ordered Cs₀.₇₅Rb₀.₂₅Br (space group Cmmm, No. 65) (+2% uniaxial strain along [001]) was studied in HSE, where its calculated smallest direct gap equals 5.407 eV.